Relaxed structures from a DFT study of these cases:
- tetrakis(dimethylamido)hafnium adsorbed on a full inhibitor layer of butanethiol (bound by BuSH → C4H9S* + H*; 2.5 per nm²) on bare TiC(100)
- the reaction Hf(NMe2)4 → C8H23HfN4* + H* (by C-H scission; Hf(NMe2)4 = tetrakis(dimethylamido)hafnium) at a full inhibitor layer of butanethiol (bound by BuSH → C4H9S* + H*; 2.5 per nm²) on bare TiC(100)
- the reaction [C4H9S]* + Hf(NMe2)4 → NMe2* + [C4H9S]Hf(NMe2)3 (Hf(NMe2)4 = tetrakis(dimethylamido)hafnium) at a full inhibitor layer of butanethiol (bound by BuSH → C4H9S* + H*; 2.5 per nm²) on bare TiC(100)
- tetrakis(dimethylamido)hafnium adsorbed on a full inhibitor layer of butanethiol (bound by BuSH → C4H9S* + H*; 2.5 per nm²), less one molecule per cell, on bare TiC(100)
- the reaction [C4H9S]* + Hf(NMe2)4 → NMe2* + [C4H9S]Hf(NMe2)3 (Hf(NMe2)4 = tetrakis(dimethylamido)hafnium) at a full inhibitor layer of butanethiol (bound by BuSH → C4H9S* + H*; 2.5 per nm²), less one molecule per cell, on bare TiC(100)
- the reaction Hf(NMe2)4 → C8H23HfN4* + H* (by C-H scission; Hf(NMe2)4 = tetrakis(dimethylamido)hafnium) at a full inhibitor layer of butanethiol (bound by BuSH → C4H9S* + H*; 2.5 per nm²), less one molecule per cell, on bare TiC(100)

They can include metastable forms and reference structures, such as a clean host or a free molecule. Learned potentials proposed many of the starting structures, and made any amorphous part.

A slab (C60H20S2Ti52), relaxed in r2SCAN+rVV10 with the first 52 atoms held:
134
Lattice="11.0156 0 0 0 11.0156 0 0 0 25" pbc="T T F"
C 0 0 6
Ti 2.118 0.424 6
C 4.237 0.847 6
Ti 6.355 1.271 6
C 8.473 1.695 6
Ti 10.592 2.118 6
C 1.695 2.542 6
Ti 3.813 2.966 6
C 5.931 3.389 6
Ti 8.05 3.813 6
C 10.168 4.237 6
Ti 1.271 4.66 6
C 3.389 5.084 6
Ti 5.508 5.508 6
C 7.626 5.931 6
Ti 9.745 6.355 6
C 0.847 6.779 6
Ti 2.966 7.203 6
C 5.084 7.626 6
Ti 7.203 8.05 6
C 9.321 8.473 6
Ti 0.424 8.897 6
C 2.542 9.321 6
Ti 4.66 9.745 6
C 6.779 10.168 6
Ti 8.897 10.592 6
Ti 0 0 8.16
C 2.118 0.424 8.16
Ti 4.237 0.847 8.16
C 6.355 1.271 8.16
Ti 8.473 1.695 8.16
C 10.592 2.118 8.16
Ti 1.695 2.542 8.16
C 3.813 2.966 8.16
Ti 5.931 3.389 8.16
C 8.05 3.813 8.16
Ti 10.168 4.237 8.16
C 1.271 4.66 8.16
Ti 3.389 5.084 8.16
C 5.508 5.508 8.16
Ti 7.626 5.931 8.16
C 9.745 6.355 8.16
Ti 0.847 6.779 8.16
C 2.966 7.203 8.16
Ti 5.084 7.626 8.16
C 7.203 8.05 8.16
Ti 9.321 8.473 8.16
C 0.424 8.897 8.16
Ti 2.542 9.321 8.16
C 4.66 9.745 8.16
Ti 6.779 10.168 8.16
C 8.897 10.592 8.16
C 0.002 0.002 10.323
Ti 2.113 0.44 10.28
C 4.244 0.853 10.34
Ti 6.348 1.259 10.304
C 8.473 1.693 10.327
Ti 10.596 2.129 10.274
C 1.694 2.545 10.317
Ti 3.812 2.967 10.279
C 5.935 3.387 10.327
Ti 8.053 3.813 10.287
C 10.169 4.235 10.315
Ti 1.268 4.655 10.284
C 3.388 5.088 10.327
Ti 5.512 5.505 10.277
C 7.634 5.929 10.314
Ti 9.743 6.343 10.283
C 0.851 6.781 10.341
Ti 2.949 7.208 10.303
C 5.086 7.624 10.335
Ti 7.215 8.042 10.273
C 9.325 8.471 10.324
Ti 0.412 8.897 10.297
C 2.541 9.322 10.345
Ti 4.67 9.75 10.308
C 6.782 10.171 10.338
Ti 8.902 10.595 10.282
Ti 11.006 0.05 12.369
Ti 4.178 0.919 12.416
Ti 8.531 1.711 12.372
Ti 1.683 2.557 12.387
Ti 5.938 3.444 12.372
Ti 10.163 4.228 12.389
Ti 3.398 5.032 12.371
Ti 7.645 5.917 12.384
Ti 0.802 6.693 12.413
Ti 5.163 7.584 12.355
Ti 9.301 8.451 12.372
Ti 2.541 9.398 12.386
Ti 6.869 10.128 12.41
C 2.123 0.446 12.508
C 10.595 2.12 12.504
C 3.807 2.986 12.513
C 8.061 3.818 12.503
C 1.267 4.642 12.504
C 5.527 5.505 12.503
C 9.749 6.337 12.509
C 7.23 8.039 12.507
C 0.416 8.907 12.538
C 4.677 9.738 12.54
C 8.917 10.594 12.504
C 6.379 1.298 12.588
C 2.99 7.184 12.592
H 0.144 9.098 13.609
H 4.52 9.513 13.623
S 5.971 0.686 14.215
S 2.418 7.63 14.222
H 7.818 1.872 15.215
H 6.337 2.848 15.213
H 3.837 5.934 15.176
H 4.632 7.517 15.175
C 6.742 1.85 15.41
C 3.692 6.994 15.392
C 6.437 1.397 16.825
H 5.479 5.423 16.795
C 3.252 7.24 16.825
H 2.895 8.27 16.923
H 6.812 0.377 16.97
H 5.351 1.356 16.966
H 2.403 6.588 17.054
H 5.174 7.738 17.649
H 8.14 2.345 17.731
H 6.706 3.348 17.679
C 4.978 5.596 17.75
C 4.385 6.999 17.823
C 7.054 2.327 17.864
H 4.204 4.832 17.863
H 5.715 5.445 18.54
H 4.005 7.184 18.832
C 6.709 1.915 19.288
H 5.627 1.895 19.437
H 7.091 0.916 19.511
H 7.133 2.607 20.017

A slab (C68H44HfN4S2Ti52), relaxed in r2SCAN+rVV10 with the first 52 atoms held:
171
Lattice="11.0156 0 0 0 11.0156 0 0 0 27.5" pbc="T T F"
C 0 0 6
Ti 2.118 0.424 6
C 4.237 0.847 6
Ti 6.355 1.271 6
C 8.473 1.695 6
Ti 10.592 2.118 6
C 1.695 2.542 6
Ti 3.813 2.966 6
C 5.931 3.389 6
Ti 8.05 3.813 6
C 10.168 4.237 6
Ti 1.271 4.66 6
C 3.389 5.084 6
Ti 5.508 5.508 6
C 7.626 5.931 6
Ti 9.745 6.355 6
C 0.847 6.779 6
Ti 2.966 7.203 6
C 5.084 7.626 6
Ti 7.203 8.05 6
C 9.321 8.473 6
Ti 0.424 8.897 6
C 2.542 9.321 6
Ti 4.66 9.745 6
C 6.779 10.168 6
Ti 8.897 10.592 6
Ti 0 0 8.16
C 2.118 0.424 8.16
Ti 4.237 0.847 8.16
C 6.355 1.271 8.16
Ti 8.473 1.695 8.16
C 10.592 2.118 8.16
Ti 1.695 2.542 8.16
C 3.813 2.966 8.16
Ti 5.931 3.389 8.16
C 8.05 3.813 8.16
Ti 10.168 4.237 8.16
C 1.271 4.66 8.16
Ti 3.389 5.084 8.16
C 5.508 5.508 8.16
Ti 7.626 5.931 8.16
C 9.745 6.355 8.16
Ti 0.847 6.779 8.16
C 2.966 7.203 8.16
Ti 5.084 7.626 8.16
C 7.203 8.05 8.16
Ti 9.321 8.473 8.16
C 0.424 8.897 8.16
Ti 2.542 9.321 8.16
C 4.66 9.745 8.16
Ti 6.779 10.168 8.16
C 8.897 10.592 8.16
C 0.002 0.005 10.317
Ti 2.106 0.463 10.286
C 4.242 0.859 10.328
Ti 6.348 1.264 10.291
C 8.466 1.693 10.321
Ti 10.609 2.148 10.302
C 1.686 2.555 10.33
Ti 3.792 2.97 10.296
C 5.934 3.387 10.32
Ti 8.059 3.812 10.29
C 10.177 4.236 10.333
Ti 1.261 4.635 10.312
C 3.378 5.084 10.346
Ti 5.515 5.503 10.273
C 7.63 5.928 10.311
Ti 9.744 6.334 10.291
C 0.854 6.775 10.342
Ti 2.957 7.175 10.292
C 5.084 7.617 10.333
Ti 7.214 8.04 10.269
C 9.328 8.476 10.317
Ti 0.417 8.906 10.276
C 2.544 9.319 10.333
Ti 4.671 9.747 10.298
C 6.779 10.17 10.335
Ti 8.901 10.595 10.277
Ti 2.537 9.393 12.324
Ti 10.994 0.044 12.357
Ti 4.188 0.906 12.391
Ti 8.521 1.702 12.363
Ti 5.94 3.436 12.36
Ti 3.439 5.031 12.416
Ti 7.632 5.921 12.375
Ti 0.785 6.752 12.386
Ti 5.166 7.585 12.362
Ti 9.298 8.46 12.363
Ti 6.869 10.121 12.394
C 2.133 0.425 12.477
C 10.565 2.102 12.485
C 3.828 2.984 12.494
C 8.042 3.811 12.484
Ti 10.115 4.231 12.506
C 5.533 5.496 12.51
C 9.74 6.368 12.472
C 7.228 8.04 12.512
C 0.419 8.902 12.537
C 4.673 9.722 12.503
C 8.913 10.591 12.495
C 6.374 1.296 12.597
Ti 1.668 2.542 12.592
C 2.999 7.203 12.616
C 1.242 4.66 12.717
H 0.636 9.259 13.58
H 4.34 9.718 13.569
S 5.923 0.707 14.216
S 2.562 6.677 14.253
H 10.655 7.561 14.587
H 5.297 8.052 14.684
H 0.01 0.909 14.752
N 1.588 2.343 14.777
H 8.902 2.349 14.837
H 8.984 6.183 14.813
H 3.489 1.454 14.946
N 9.862 4.258 14.915
H 1.638 0.246 15.005
H 7.833 4.846 14.987
H 6.976 2.686 15.125
H 3.49 3.208 15.131
C 0.977 1.095 15.235
Hf 0.911 4.688 15.167
H 2.992 8.842 15.248
C 8.823 5.221 15.294
C 2.925 2.303 15.362
C 6.24 1.982 15.511
C 9.5 2.978 15.516
C 3.296 7.818 15.493
H 5.291 2.505 15.63
C 4.803 7.678 15.595
H 5.082 6.623 15.676
C 10.817 7.664 15.661
H 10.371 2.394 15.782
H 0.46 8.541 15.821
H 7.304 8.865 15.861
H 9.842 7.928 16.105
N 0.351 6.462 16.239
H 0.815 1.086 16.325
H 8.917 3.136 16.429
H 8.807 5.374 16.381
H 2.794 7.528 16.42
H 2.891 2.175 16.451
H 3.571 5.271 16.656
H 5.025 9.506 16.697
H 6.224 0.299 16.843
H 7.741 1.166 16.829
C 6.655 1.305 16.813
H 7.261 7.401 16.843
C 6.898 8.431 16.779
C 5.376 8.47 16.767
N 1.79 4.218 16.997
H 6.453 4.082 17.272
C 3.051 4.733 17.454
H 7.309 8.983 17.627
H 0.212 2.997 17.664
C 0.314 6.655 17.675
H 4.972 8.068 17.703
H 3.727 3.926 17.785
H 5.079 2.08 18.034
C 1.189 3.367 17.99
H 10.295 6.789 18.038
H 0.852 7.576 17.97
C 6.175 2.066 18.05
H 1.815 2.489 18.233
C 6.697 3.493 18.161
H 0.754 5.817 18.203
H 7.783 3.511 18.282
H 2.947 5.427 18.309
H 6.461 1.5 18.942
H 1.021 3.897 18.944
H 6.26 4.002 19.022

A slab (C68H44HfN4S2Ti52), relaxed in r2SCAN+rVV10 with the first 52 atoms held:
171
Lattice="11.0156 0 0 0 11.0156 0 0 0 27.5" pbc="T T F"
C 0 0 6
Ti 2.118 0.424 6
C 4.237 0.847 6
Ti 6.355 1.271 6
C 8.473 1.695 6
Ti 10.592 2.118 6
C 1.695 2.542 6
Ti 3.813 2.966 6
C 5.931 3.389 6
Ti 8.05 3.813 6
C 10.168 4.237 6
Ti 1.271 4.66 6
C 3.389 5.084 6
Ti 5.508 5.508 6
C 7.626 5.931 6
Ti 9.745 6.355 6
C 0.847 6.779 6
Ti 2.966 7.203 6
C 5.084 7.626 6
Ti 7.203 8.05 6
C 9.321 8.473 6
Ti 0.424 8.897 6
C 2.542 9.321 6
Ti 4.66 9.745 6
C 6.779 10.168 6
Ti 8.897 10.592 6
Ti 0 0 8.16
C 2.118 0.424 8.16
Ti 4.237 0.847 8.16
C 6.355 1.271 8.16
Ti 8.473 1.695 8.16
C 10.592 2.118 8.16
Ti 1.695 2.542 8.16
C 3.813 2.966 8.16
Ti 5.931 3.389 8.16
C 8.05 3.813 8.16
Ti 10.168 4.237 8.16
C 1.271 4.66 8.16
Ti 3.389 5.084 8.16
C 5.508 5.508 8.16
Ti 7.626 5.931 8.16
C 9.745 6.355 8.16
Ti 0.847 6.779 8.16
C 2.966 7.203 8.16
Ti 5.084 7.626 8.16
C 7.203 8.05 8.16
Ti 9.321 8.473 8.16
C 0.424 8.897 8.16
Ti 2.542 9.321 8.16
C 4.66 9.745 8.16
Ti 6.779 10.168 8.16
C 8.897 10.592 8.16
C 0.002 0.004 10.336
Ti 2.098 0.47 10.298
C 4.239 0.859 10.342
Ti 6.353 1.271 10.288
C 8.467 1.697 10.322
Ti 10.605 2.135 10.289
C 1.692 2.541 10.329
Ti 3.798 2.969 10.293
C 5.938 3.389 10.316
Ti 8.055 3.815 10.283
C 10.171 4.233 10.313
Ti 1.27 4.645 10.3
C 3.391 5.09 10.329
Ti 5.514 5.507 10.273
C 7.633 5.933 10.312
Ti 9.739 6.347 10.279
C 0.851 6.78 10.328
Ti 2.957 7.174 10.289
C 5.084 7.619 10.335
Ti 7.213 8.038 10.273
C 9.327 8.469 10.324
Ti 0.415 8.888 10.288
Ti 4.671 9.746 10.306
C 6.777 10.172 10.337
Ti 8.896 10.595 10.283
C 2.54 9.321 10.353
Ti 2.538 9.341 12.33
Ti 10.952 0.038 12.373
Ti 4.219 0.923 12.394
Ti 8.52 1.721 12.372
Ti 5.944 3.449 12.356
Ti 10.157 4.241 12.392
Ti 3.433 5.042 12.402
Ti 7.642 5.919 12.385
Ti 0.786 6.721 12.397
Ti 5.161 7.584 12.369
Ti 9.29 8.453 12.377
Ti 6.858 10.129 12.39
C 10.562 2.121 12.518
C 3.837 2.996 12.497
C 8.058 3.827 12.49
C 1.253 4.656 12.48
C 5.538 5.505 12.501
C 9.743 6.349 12.507
C 7.22 8.043 12.521
C 4.673 9.729 12.515
C 8.898 10.592 12.476
C 2.12 0.405 12.568
C 6.382 1.3 12.595
Ti 1.67 2.606 12.57
C 2.983 7.207 12.633
C 0.402 8.904 12.553
H 1.983 0.82 13.607
H 0.715 8.848 13.628
H 4.424 9.635 13.599
S 5.876 0.83 14.24
S 2.513 6.598 14.26
H 10.296 3.888 14.699
H 5.185 7.902 14.768
H 10.323 9.85 14.841
H 5.727 3.147 14.854
C 1.858 2.606 14.959
H 8.236 2.63 15.034
H 10.037 0.569 15.088
H 2.594 3.423 15.059
H 2.769 8.833 15.168
H 2.382 1.68 15.288
C 6.135 2.261 15.356
H 0.596 4.874 15.368
H 8.281 5.153 15.415
C 3.127 7.842 15.477
C 10.974 4.007 15.575
H 6.533 5.105 15.603
C 10.101 10.617 15.6
C 4.623 7.835 15.713
N 0.712 2.817 15.811
H 7.073 9.087 15.823
C 7.545 2.458 15.871
H 9.093 10.378 15.979
C 7.478 5.005 16.143
H 4.709 9.939 16.131
H 5.454 2.043 16.182
H 4.925 6.881 16.158
H 7.871 1.548 16.384
H 10.332 4.23 16.429
H 2.591 7.589 16.396
H 0.452 8.569 16.509
C 5.054 9.006 16.594
N 0.085 10.644 16.642
C 7.612 3.65 16.83
C 6.562 9.059 16.79
H 7.532 5.819 16.869
Hf 0.754 1.44 17.297
H 3.729 2.601 17.304
H 6.923 8.181 17.331
C 0.238 9.347 17.259
H 8.562 3.598 17.367
H 6.857 9.947 17.353
H 6.827 3.538 17.589
H 4.543 8.941 17.562
H 10.337 9.031 17.783
H 4.578 1.224 18.043
H 1.058 9.351 17.983
C 3.763 1.954 18.185
H 9.015 0.315 18.38
N 2.49 1.308 18.379
N 10.314 1.934 18.639
C 9.143 1.185 19.029
H 8.226 1.794 18.966
H 4.044 2.576 19.05
H 0.417 3.628 19.193
H 9.687 3.805 19.418
C 10.523 3.091 19.485
H 3.189 10.668 19.513
C 2.48 0.494 19.577
H 1.483 0.073 19.754
H 9.214 0.825 20.068
H 2.749 1.078 20.471
H 10.629 2.814 20.545

A slab (C68H44HfN4S2Ti52), relaxed in r2SCAN+rVV10 with the first 52 atoms held:
171
Lattice="11.0156 0 0 0 11.0156 0 0 0 27.5" pbc="T T F"
C 0 0 6
Ti 2.118 0.424 6
C 4.237 0.847 6
Ti 6.355 1.271 6
C 8.473 1.695 6
Ti 10.592 2.118 6
C 1.695 2.542 6
Ti 3.813 2.966 6
C 5.931 3.389 6
Ti 8.05 3.813 6
C 10.168 4.237 6
Ti 1.271 4.66 6
C 3.389 5.084 6
Ti 5.508 5.508 6
C 7.626 5.931 6
Ti 9.745 6.355 6
C 0.847 6.779 6
Ti 2.966 7.203 6
C 5.084 7.626 6
Ti 7.203 8.05 6
C 9.321 8.473 6
Ti 0.424 8.897 6
C 2.542 9.321 6
Ti 4.66 9.745 6
C 6.779 10.168 6
Ti 8.897 10.592 6
Ti 0 0 8.16
C 2.118 0.424 8.16
Ti 4.237 0.847 8.16
C 6.355 1.271 8.16
Ti 8.473 1.695 8.16
C 10.592 2.118 8.16
Ti 1.695 2.542 8.16
C 3.813 2.966 8.16
Ti 5.931 3.389 8.16
C 8.05 3.813 8.16
Ti 10.168 4.237 8.16
C 1.271 4.66 8.16
Ti 3.389 5.084 8.16
C 5.508 5.508 8.16
Ti 7.626 5.931 8.16
C 9.745 6.355 8.16
Ti 0.847 6.779 8.16
C 2.966 7.203 8.16
Ti 5.084 7.626 8.16
C 7.203 8.05 8.16
Ti 9.321 8.473 8.16
C 0.424 8.897 8.16
Ti 2.542 9.321 8.16
C 4.66 9.745 8.16
Ti 6.779 10.168 8.16
C 8.897 10.592 8.16
C 0.002 0.003 10.336
Ti 2.105 0.463 10.294
C 4.24 0.855 10.342
Ti 6.352 1.271 10.286
C 8.467 1.694 10.324
Ti 10.6 2.133 10.284
C 1.693 2.54 10.333
Ti 3.803 2.968 10.289
C 5.939 3.387 10.317
Ti 8.055 3.814 10.282
C 10.168 4.233 10.31
Ti 1.269 4.651 10.294
C 3.391 5.091 10.321
Ti 5.515 5.504 10.271
C 7.634 5.931 10.311
Ti 9.738 6.348 10.278
C 0.849 6.782 10.332
Ti 2.958 7.173 10.29
C 5.083 7.62 10.333
Ti 7.213 8.038 10.273
C 9.326 8.472 10.326
Ti 0.414 8.896 10.289
Ti 4.67 9.744 10.304
C 6.776 10.171 10.341
Ti 8.897 10.593 10.281
C 2.541 9.321 10.36
Ti 2.537 9.337 12.344
Ti 10.957 0.038 12.372
Ti 4.219 0.919 12.395
Ti 8.522 1.713 12.37
Ti 5.946 3.447 12.36
Ti 10.155 4.238 12.384
Ti 3.436 5.039 12.394
Ti 7.643 5.917 12.379
Ti 0.777 6.723 12.394
Ti 5.162 7.58 12.362
Ti 9.29 8.454 12.382
Ti 6.852 10.126 12.386
C 10.567 2.115 12.503
Ti 1.67 2.605 12.51
C 3.833 2.996 12.492
C 8.06 3.821 12.503
C 1.241 4.652 12.47
C 5.541 5.499 12.493
C 9.74 6.346 12.503
C 7.221 8.039 12.519
C 4.675 9.73 12.541
C 8.901 10.59 12.498
C 2.113 0.405 12.589
C 6.376 1.287 12.611
C 2.983 7.201 12.631
C 0.401 8.892 12.572
H 2.184 0.914 13.6
H 0.665 9.126 13.64
H 4.446 9.593 13.628
S 2.546 6.506 14.236
S 5.849 0.914 14.283
H 5.405 7.616 14.628
H 10.177 3.508 14.676
H 5.485 3.236 14.819
H 2.301 3.738 14.905
C 1.893 2.724 14.971
H 7.174 2.733 15.118
H 8.751 10.698 15.144
H 2.669 2.016 15.279
C 6.127 2.455 15.254
H 3.166 8.592 15.273
H 0.266 4.666 15.469
C 3.406 7.547 15.483
H 10.276 8.807 15.514
C 10.793 3.69 15.581
C 4.899 7.313 15.559
H 5.102 6.242 15.656
N 0.738 2.63 15.764
H 7.54 8.148 15.788
H 2.254 10.57 15.977
C 8.981 0.018 16.164
H 8.887 1.115 16.166
H 10.101 3.739 16.427
H 2.923 7.278 16.429
H 7.698 4.41 16.494
H 5.393 9.164 16.539
C 10.511 9.206 16.514
N 10.316 10.635 16.579
H 3.858 10.999 16.572
C 5.76 2.253 16.713
C 7.07 7.829 16.722
C 5.572 8.093 16.684
H 0.532 8.946 16.742
H 4.702 1.983 16.786
H 7.278 6.764 16.849
H 8.204 10.641 16.839
C 2.866 10.643 16.892
H 6.342 1.418 17.121
Hf 0.449 1.169 17.212
H 5.336 4.304 17.217
H 9.869 8.669 17.227
H 2.988 9.623 17.282
C 6.016 3.51 17.548
C 7.458 4 17.478
H 7.547 8.365 17.544
H 5.11 7.824 17.642
H 8.161 3.185 17.675
N 2.238 0.494 17.862
H 7.644 4.785 18.214
H 5.749 3.29 18.586
H 0.769 3.66 18.643
N 10.484 2.012 18.776
H 3.993 0.983 18.933
C 2.981 0.583 19.095
H 9.044 0.542 19.159
H 10.166 4.057 19.237
C 10.958 3.293 19.262
C 9.404 1.484 19.578
H 8.553 2.18 19.63
H 3.096 10.613 19.571
H 2.466 1.238 19.8
H 0.305 3.229 20.299
H 9.724 1.294 20.613

A slab (C60H20S2Ti52), relaxed in r2SCAN+rVV10 with the first 52 atoms held:
134
Lattice="11.0156 0 0 0 11.0156 0 0 0 25" pbc="T T F"
C 0 0 6
Ti 2.118 0.424 6
C 4.237 0.847 6
Ti 6.355 1.271 6
C 8.473 1.695 6
Ti 10.592 2.118 6
C 1.695 2.542 6
Ti 3.813 2.966 6
C 5.931 3.389 6
Ti 8.05 3.813 6
C 10.168 4.237 6
Ti 1.271 4.66 6
C 3.389 5.084 6
Ti 5.508 5.508 6
C 7.626 5.931 6
Ti 9.745 6.355 6
C 0.847 6.779 6
Ti 2.966 7.203 6
C 5.084 7.626 6
Ti 7.203 8.05 6
C 9.321 8.473 6
Ti 0.424 8.897 6
C 2.542 9.321 6
Ti 4.66 9.745 6
C 6.779 10.168 6
Ti 8.897 10.592 6
Ti 0 0 8.16
C 2.118 0.424 8.16
Ti 4.237 0.847 8.16
C 6.355 1.271 8.16
Ti 8.473 1.695 8.16
C 10.592 2.118 8.16
Ti 1.695 2.542 8.16
C 3.813 2.966 8.16
Ti 5.931 3.389 8.16
C 8.05 3.813 8.16
Ti 10.168 4.237 8.16
C 1.271 4.66 8.16
Ti 3.389 5.084 8.16
C 5.508 5.508 8.16
Ti 7.626 5.931 8.16
C 9.745 6.355 8.16
Ti 0.847 6.779 8.16
C 2.966 7.203 8.16
Ti 5.084 7.626 8.16
C 7.203 8.05 8.16
Ti 9.321 8.473 8.16
C 0.424 8.897 8.16
Ti 2.542 9.321 8.16
C 4.66 9.745 8.16
Ti 6.779 10.168 8.16
C 8.897 10.592 8.16
C 0.002 0.003 10.324
Ti 2.109 0.445 10.279
C 4.243 0.857 10.339
Ti 6.349 1.261 10.3
C 8.47 1.694 10.326
Ti 10.593 2.129 10.273
C 1.693 2.546 10.317
Ti 3.812 2.969 10.282
C 5.934 3.387 10.329
Ti 8.054 3.813 10.287
C 10.167 4.236 10.311
Ti 1.271 4.656 10.291
C 3.39 5.091 10.327
Ti 5.512 5.504 10.278
C 7.634 5.932 10.313
Ti 9.74 6.349 10.281
C 0.851 6.785 10.338
Ti 2.957 7.177 10.299
C 5.084 7.621 10.337
Ti 7.213 8.042 10.276
C 9.327 8.474 10.328
Ti 0.415 8.896 10.29
C 2.541 9.32 10.349
Ti 4.67 9.748 10.308
C 6.778 10.174 10.339
Ti 8.9 10.596 10.286
Ti 2.531 9.385 12.346
Ti 11.002 0.049 12.372
Ti 4.171 0.92 12.412
Ti 8.529 1.716 12.376
Ti 1.679 2.563 12.388
Ti 5.943 3.445 12.373
Ti 10.166 4.235 12.383
Ti 3.418 5.035 12.413
Ti 7.642 5.918 12.383
Ti 0.784 6.726 12.405
Ti 5.158 7.586 12.365
Ti 9.295 8.46 12.382
Ti 6.864 10.132 12.411
C 2.117 0.445 12.511
C 10.591 2.123 12.505
C 3.809 2.987 12.51
C 8.061 3.824 12.499
C 1.248 4.639 12.483
C 5.537 5.503 12.501
C 9.745 6.348 12.506
C 7.224 8.044 12.517
C 4.66 9.736 12.518
C 8.914 10.593 12.498
C 6.381 1.301 12.613
C 2.985 7.207 12.631
C 0.412 8.906 12.565
H 4.4 9.602 13.596
H 0.601 9.114 13.652
S 5.949 0.668 14.229
S 2.553 6.566 14.253
H 8.711 1.97 14.709
H 5.359 7.823 14.7
H 10.659 0.52 15.203
H 6.4 2.813 15.212
H 7.317 6.399 15.216
H 5 5.421 15.334
H 3.036 8.7 15.285
H 8.347 10.558 15.343
C 6.694 1.794 15.48
C 3.34 7.672 15.508
C 8.199 1.664 15.635
C 4.848 7.539 15.635
C 8.689 0.289 16.066
C 5.339 6.162 16.064
C 10.207 0.236 16.16
C 6.856 6.118 16.168
H 6.177 1.524 16.406
H 8.522 2.419 16.364
H 7.214 5.12 16.43
H 2.848 7.378 16.44
H 5.191 8.295 16.355
H 10.558 10.251 16.421
H 10.589 0.934 16.91
H 7.226 6.818 16.922
H 8.239 0.029 17.031
H 4.881 5.9 17.025

A slab (C60H20S2Ti52), relaxed in r2SCAN+rVV10 with the first 52 atoms held:
134
Lattice="11.0156 0 0 0 11.0156 0 0 0 25" pbc="T T F"
C 0 0 6
Ti 2.118 0.424 6
C 4.237 0.847 6
Ti 6.355 1.271 6
C 8.473 1.695 6
Ti 10.592 2.118 6
C 1.695 2.542 6
Ti 3.813 2.966 6
C 5.931 3.389 6
Ti 8.05 3.813 6
C 10.168 4.237 6
Ti 1.271 4.66 6
C 3.389 5.084 6
Ti 5.508 5.508 6
C 7.626 5.931 6
Ti 9.745 6.355 6
C 0.847 6.779 6
Ti 2.966 7.203 6
C 5.084 7.626 6
Ti 7.203 8.05 6
C 9.321 8.473 6
Ti 0.424 8.897 6
C 2.542 9.321 6
Ti 4.66 9.745 6
C 6.779 10.168 6
Ti 8.897 10.592 6
Ti 0 0 8.16
C 2.118 0.424 8.16
Ti 4.237 0.847 8.16
C 6.355 1.271 8.16
Ti 8.473 1.695 8.16
C 10.592 2.118 8.16
Ti 1.695 2.542 8.16
C 3.813 2.966 8.16
Ti 5.931 3.389 8.16
C 8.05 3.813 8.16
Ti 10.168 4.237 8.16
C 1.271 4.66 8.16
Ti 3.389 5.084 8.16
C 5.508 5.508 8.16
Ti 7.626 5.931 8.16
C 9.745 6.355 8.16
Ti 0.847 6.779 8.16
C 2.966 7.203 8.16
Ti 5.084 7.626 8.16
C 7.203 8.05 8.16
Ti 9.321 8.473 8.16
C 0.424 8.897 8.16
Ti 2.542 9.321 8.16
C 4.66 9.745 8.16
Ti 6.779 10.168 8.16
C 8.897 10.592 8.16
C 0.002 0.003 10.324
Ti 2.109 0.444 10.278
C 4.243 0.856 10.339
Ti 6.348 1.261 10.3
C 8.47 1.694 10.326
Ti 10.594 2.129 10.273
C 1.693 2.546 10.317
Ti 3.812 2.969 10.282
C 5.934 3.386 10.329
Ti 8.054 3.813 10.286
C 10.167 4.236 10.311
Ti 1.271 4.657 10.291
C 3.39 5.091 10.329
Ti 5.511 5.504 10.279
C 7.633 5.932 10.313
Ti 9.74 6.35 10.281
C 0.85 6.785 10.336
Ti 2.956 7.178 10.299
C 5.083 7.621 10.336
Ti 7.213 8.042 10.275
C 9.327 8.474 10.328
Ti 0.415 8.897 10.288
C 2.54 9.321 10.348
Ti 4.671 9.747 10.308
C 6.778 10.173 10.34
Ti 8.9 10.595 10.287
Ti 2.53 9.385 12.345
Ti 11.002 0.05 12.372
Ti 4.17 0.919 12.412
Ti 8.53 1.716 12.376
Ti 1.68 2.563 12.387
Ti 5.942 3.445 12.373
Ti 10.166 4.236 12.381
Ti 3.417 5.035 12.416
Ti 7.643 5.918 12.382
Ti 0.783 6.728 12.404
Ti 5.158 7.584 12.364
Ti 9.295 8.46 12.381
Ti 6.864 10.132 12.411
C 2.116 0.445 12.511
C 10.591 2.124 12.504
C 3.809 2.987 12.51
C 8.061 3.825 12.498
C 1.248 4.64 12.485
C 5.537 5.501 12.499
C 9.744 6.349 12.505
C 7.223 8.043 12.52
C 4.66 9.737 12.521
C 8.913 10.593 12.499
C 6.381 1.3 12.613
C 2.984 7.207 12.624
C 0.411 8.906 12.566
H 4.424 9.577 13.6
H 0.603 9.115 13.653
S 5.949 0.672 14.23
S 2.538 6.587 14.249
H 5.346 7.677 14.638
H 8.696 2.013 14.697
H 10.663 0.572 15.181
H 6.373 2.821 15.214
H 3.093 8.743 15.234
H 8.358 10.597 15.342
C 6.686 1.807 15.479
C 3.341 7.705 15.481
C 8.193 1.701 15.626
C 4.834 7.478 15.593
H 7.476 8.227 15.727
H 5.026 6.42 15.797
C 8.701 0.333 16.058
C 10.22 0.288 16.143
H 6.179 1.526 16.407
H 8.508 2.463 16.351
H 2.839 7.463 16.422
H 5.357 9.409 16.376
H 10.576 10.304 16.402
C 5.518 8.356 16.635
C 7.011 8.061 16.702
H 10.604 0.99 16.888
H 8.258 0.074 17.027
H 7.188 7.019 16.98
H 7.514 8.695 17.433
H 5.05 8.199 17.613
